First-principles data

| compound | symmetry | system | method | result | measured |
|---|---|---|---|---|---|
| LuNaS2 | R-3m, #166 | - | r2SCAN meta-GGA | density 5.04 g/cm³; energy above competing phases -175 meV/atom; cohesive energy 4.93 eV/atom | - |
| orthorhombic Cu2GeSe3 | Imm2 | - | r2SCAN+rVV10 | density 5.69 g/cm³; cohesive energy 3.69 eV/atom; states at Fermi level 0.11 per eV per atom | density = 5.57 g/cm³ |
| Fe2MnO4 | Cmcm, #63 | - | r2SCAN+U | density 5.42 g/cm³; energy above competing phases 83 meV/atom | Fe2MnO4 (spinel, Fd-3m): density = 5 g/cm³ (X-ray density) |
| LaPtSi | I4_1md, #109 | - | r2SCAN meta-GGA | density 9.02 g/cm³; energy above competing phases -79 meV/atom; cohesive energy 6.01 eV/atom; states at Fermi level 0.63 per eV per atom | - |
| Fe4Ga6Mn2Zr | Immm, #71 | - | r2SCAN meta-GGA | density 7.70 g/cm³; energy above competing phases 17 meV/atom; cohesive energy 3.95 eV/atom; states at Fermi level 0.42 per eV per atom | - |
| BaCO3·H2O | P2_1/m, #11 | - | r2SCAN+rVV10 | density 3.62 g/cm³; energy above competing phases 42 meV/atom; cohesive energy 5.17 eV/atom | - |
| F2O4V3 | Pmn2_1, #31 | - | r2SCAN+U | density 4.46 g/cm³; energy above competing phases 15 meV/atom | - |
| Fe2GeS4 | I-42m, #121 | - | r2SCAN meta-GGA | density 3.56 g/cm³; cohesive energy 4.05 eV/atom | - |
| AsO5Ta | Cmc2_1, #36 | - | r2SCAN meta-GGA | density 5.11 g/cm³; energy above competing phases -77 meV/atom; cohesive energy 5.80 eV/atom | - |
| Fe2MnSi | P4/mmm | - | DFT (PBE) | density 7.07 g/cm³; energy above competing phases 81 meV/atom; cohesive energy 4.82 eV/atom; states at Fermi level 0.88 per eV per atom | - |
| Au3CsNa2S3 | Pmma, #51 | - | r2SCAN+rVV10 | density 6.15 g/cm³; cohesive energy 3.41 eV/atom | - |
| B2NiO6Ti | R-3, #148 | - | DFT (PBE) | density 4.07 g/cm³; energy above competing phases 60 meV/atom; cohesive energy 6.33 eV/atom | - |
| CaEu2F8Li2 | I4/mmm, #139 | - | r2SCAN meta-GGA | density 5.15 g/cm³; energy above competing phases 85 meV/atom; cohesive energy 5.04 eV/atom | - |
| CuPZr2 | P2_1/m, #11 | - | DFT (PBEsol) | density 6.49 g/cm³; states at Fermi level 0.58 per eV per atom | - |
| Ag2AsS2 | C2/m, #12 | - | r2SCAN+rVV10 | density 5.07 g/cm³; energy above competing phases 64 meV/atom; cohesive energy 3.20 eV/atom | Ag2AsS2 (dervillite, P2/c): density = 5.62 g/cm³ (X-ray) |
| perovskite F3KV | - | - | r2SCAN+U | density 3.45 g/cm³; energy above competing phases -29 meV/atom | - |
| CsGaSnTe4 | P4/nbm, #125 | - | r2SCAN+rVV10 | density 4.83 g/cm³; cohesive energy 3.05 eV/atom | - |
| CuInMnTe3 | Cc, #9 | - | r2SCAN meta-GGA | density 5.55 g/cm³; energy above competing phases 21 meV/atom; cohesive energy 3.14 eV/atom | - |
| FeNiPdPt | Pmmm | - | r2SCAN meta-GGA | density 12.89 g/cm³; energy above competing phases 21 meV/atom; cohesive energy 4.99 eV/atom; states at Fermi level 0.61 per eV per atom | - |
| LaMn4As12 | Im-3 | - | r2SCAN meta-GGA | density 6.41 g/cm³; energy above competing phases 85 meV/atom; cohesive energy 3.36 eV/atom; states at Fermi level 0.40 per eV per atom | - |
| YAlF6 | Fm-3m | no spin | DFT (PBE) | density 2.96 g/cm³; cohesive energy 5.66 eV/atom | - |
| Ba3I2Sn | C2/m, #12 | - | r2SCAN+rVV10 | density 4.74 g/cm³; energy above competing phases -10 meV/atom; cohesive energy 3.63 eV/atom | - |
| HgS | C2/c, #15 | - | r2SCAN+rVV10 | density 7.94 g/cm³; cohesive energy 2.12 eV/atom | HgS (phase not stated): density = 8.1 g/cm³, cohesive energy = 391 kJ/mol (heats of formation) |
| CdHfO3 | R3c | - | r2SCAN meta-GGA | density 8.82 g/cm³; energy above competing phases 19 meV/atom; cohesive energy 5.96 eV/atom | - |